Simulation summary

Formula  System  Functional  Remark  Result
CH2NCH* on Pt(111)  -  r2SCAN+rVV10//rev-vdW-DF2  the same calculation in rev-vdW-DF2 missed its lab check  formation energy (gas-phase references: CH4, NH3, H2) 2.53 eV
Co(CH3N(CH3)CH2CHN(CH3)CH3)Cl2 adsorbed on Co(0001)  -  RPBE//rev-vdW-DF2  the same calculation in rev-vdW-DF2 missed its lab check; some starts fell apart, so it may be short-lived  formation energy w.r.t. Co(s) + CH4(g) + NH3(g) + HCl(g) + H2(g) 7.81 eV
Al(CH3)F* on Rh(100)  -  rev-vdW-DF2  this method missed its lab check  formation energy referenced to solid Al and gas-phase CH4, HF and H2 -2.68 eV
Ga vacancy near the interface between HfO2 and GaN(0001)  6.1 Å inside GaN from interface 1 (GaN Ga face (0001) against HfO2), bonded to 4 N, EF at the top of the GaN valence band, μ_Ga = μ(α-Ga)  HSE06  one site in one model; not converged with the cell's size; an unsure charge correction; a hybrid's energy for a metal is a doubtful reference; not checked against measurements  formation energy, charge state -2 10.76 eV; formation energy, charge state -3 12.41 eV
O vacancy near the interface of HfO2/SiO2 on Si(001) (model 2)  2.0 Å into the amorphous HfO2 from interface 3, the second interface of SiO2 with HfO2, at a site bonded to 3 Hf, Fermi level at the VBM of Si, against O2 molecules  HISS  one site in one model; the defect moves or rebonds away from this site; a lower structure may be missing; not checked against measurements  formation energy, charge state +2 2.84 eV
Al(N(CH3)2)F(ads) on NiAl(100) (Al-terminated)  -  r2SCAN+rVV10//rev-vdW-DF2  the same calculation in rev-vdW-DF2 missed its lab check  formation energy w.r.t. Al(s) + CH4(g) + NH3(g) + HF(g) + H2(g) -1.78 eV
SiH2I* on Mo3Si(110) (Si-terminated) with 14.8 F per nm² pre-adsorbed  A = 1.35 nm²  RPBE//rev-vdW-DF2  the same calculation in rev-vdW-DF2 missed its lab check on clean surfaces; the surface itself rearranges; the layer rearranges into a lower form than its reference; the layer has a lower arrangement that the search missed; may include a further rebuilding of the surface  formation energy (gas-phase references: SiH4, HI, H2) 0.55 eV
O vacancy in the vicinity of the a-SiO2/a-La2O3 interface  depth 4.0 Å from interface 2 into amorphous La2O3, site bonded to 4 La, EF at VBM(a-La2O3), relative to gas-phase O2 molecules  HISS  one site in one model; the defect moves or rebonds away from this site; not converged with the cell's size; a lower structure may be missing; not checked against measurements  formation energy, charge state +2 -2.87 eV
CHOH adsorbed on Mo(110) precovered with 1.1 PhMe per nm²  1.75 nm² cell  optB88-vdW//rev-vdW-DF2  the same calculation in rev-vdW-DF2 missed its lab check on clean surfaces  formation energy (gas-phase references: CH4, H2O, H2) 1.12 eV
Al(CH3CH(CH2)CH3)(iPr-amd) adsorbed on Al/Cu-terminated θ-CuAl2(101)  iPr-amd: N,N'-diisopropylacetamidinate  rev-vdW-DF2  this method missed its lab check  formation energy referenced to solid Al and gas-phase CH4, NH3 and H2 6.68 eV
oxygen vacancy near the interface between amorphous Al2O3 and ZnO(11-20)  2.4 Å into the ZnO from interface 2, at a site bonded to 4 Zn, Fermi level at the VBM of ZnO, against O2 molecules  r2SCAN  one site in one model; not converged with the cell's size; not checked against measurements  formation energy, charge state +2 2.06 eV; formation energy, charge state +1 3.25 eV; formation energy, charge state 0 4.05 eV
oxygen interstitial near the heterointerface of an amorphous ZrO2 film on amorphous Al2O3  3.2 Å from interface 2 in a-ZrO2, bonded to 2 O for q = +2 and to 3 Zr for q = -2, EF at the VBM of a-ZrO2, relative to O2 molecules  HISS  one site in one model; its depth differs with its charge; not checked against measurements  formation energy, charge state +2 -2.44 eV
NH2NH* on p-cymene-precovered Ru(10-15) (0.6 cymene/nm²)  1.69 nm² cell, cymene: p-cymene  r2SCAN+rVV10//rev-vdW-DF2  the same calculation in rev-vdW-DF2 missed its lab check on clean surfaces; the search may have missed a lower arrangement of the layer  E_form using NH3 gas and H2 gas as references 0.27 eV
Ti(N(CH3)2)3Cp adsorbed on Si-terminated C54-TiSi2(111) precovered with 7.7 CH3 per nm²  A = 1.82 nm²  RPBE//rev-vdW-DF2  the same calculation in rev-vdW-DF2 missed its lab check on clean surfaces  formation energy relative to gas-phase Ti(N(CH3)2)3Cp 0.60 eV
vacancy on the Si site near the SiO2-on-4H-SiC(1-100) interface  1.9 Å into the 4H-SiC from interface 1, at a site bonded to 4 C, Fermi level at the VBM of 4H-SiC, against Si  HISS  one site in one model; the defect moves or rebonds away from this site; a broken-symmetry spin state; not checked against measurements  formation energy, charge state 0 7.28 eV
C on Si's site near the interface of SiO2 on Si(001) (model 3)  1.4 Å into the amorphous SiO2 from interface 2, at a site bonded to 4 O, Fermi level at the VBM of Si, against graphite and Si  r2SCAN  one site in one model; not checked against measurements  formation energy, charge state 0 7.66 eV; formation energy, charge state -1 9.67 eV
Hf(HF)(NH)F adsorbed on Hf/N-terminated HfN(100)  -  optB88-vdW//rev-vdW-DF2  the same calculation in rev-vdW-DF2 missed its lab check; some starts fell apart, so it may be short-lived  formation energy referenced to solid Hf and gas-phase HF, NH3 and H2 -4.19 eV
adsorbed CH3NCH on the Al-terminated ZrAl3(110) slab in the D0₂₃ structure  -  rev-vdW-DF2  this method missed its lab check  formation energy (gas-phase references: CH4, NH3, H2) 1.64 eV
Ta(NH3)Cp(CO)3 adsorbed on N-terminated ε-TaN(10-11)  -  optB88-vdW//rev-vdW-DF2  the same calculation in rev-vdW-DF2 missed its lab check; some starts fell apart, so it may be short-lived  formation energy w.r.t. Ta(s) + CH4(g) + H2O(g) + NH3(g) + H2(g) 5.66 eV
SiI* on Si-terminated NiSi2(111) precovered with 15.6 Si*/nm²  A = 1.15 nm²  rev-vdW-DF2  this method missed its lab check on clean surfaces; the surface itself rearranges  formation energy (gas-phase references: SiH4, HI, H2) -0.64 eV; ΔE_ads relative to the clean surface (positive = weaker adsorption) 0.47 eV
atomic Si adsorbed on Si-terminated PtSi(011) (axes b < a < c) precovered with 15.8 Si per nm²  A = 1.58 nm²  r2SCAN+rVV10//rev-vdW-DF2  the same calculation in rev-vdW-DF2 missed its lab check on clean surfaces; the search may have missed a lower arrangement of the layer  E_form using SiH4 gas and H2 gas as references 0.19 eV; ΔE_ads relative to the clean surface (positive = weaker adsorption) 0.14 eV
oxygen interstitial near the heterointerface of an amorphous SiO2 film on amorphous InGaZnO4  5.1 Å into the amorphous InGaZnO4 from interface 1, bonded to 1 O at charge +2, bonded to 1 Ga + 1 In + 1 Zn at charge 0, Fermi level at the VBM of amorphous InGaZnO4, against O2 molecules  HISS  one site in one model; the defect moves or rebonds away from this site; not checked against measurements  formation energy, charge state 0 1.16 eV
interstitial H near the interface of Al2O3 on In0.5Ga0.5As(110)  0.1 Å into the amorphous Al2O3 from interface 2, the lower (110) face of In0.5Ga0.5As against Al2O3, bonded to 1 As at charge +1, bonded to 1 As at charge -1, Fermi level at the VBM of In0.5Ga0.5As, against H2 molecules  HSE06  one site in one model; not converged with the cell's size; not checked against measurements  formation energy, charge state -1 0.32 eV
SiH3SiH2 on Ni-terminated δ-Ni2Si(100) (b < a < c setting) with 13.4 Si nm⁻² preadsorbed  A = 1.05 nm²  rev-vdW-DF2  this method missed its lab check on clean surfaces; the surface itself rearranges  E_form using SiH4 gas and H2 gas as references -1.07 eV